Simulation summary

compound; space group; case; functional; remark; solution energy (Ni-rich, Re from bulk Re) [eV]; solution energy (Al-rich, Re from bulk Re) [eV]
nickel monoaluminide (NiAl); Pm-3m; Re substitutional on Ni, chemical-potential range limited by precipitation of the pure elements or by vacancies forming spontaneously, without other compounds as competing phases; RPBE on r2SCAN geometries; not checked against measurements; 1.33; 0.29